First-principles data

AgAlSTe in Cc / rMS-RPBEl / E_form -0.5 eV atom⁻¹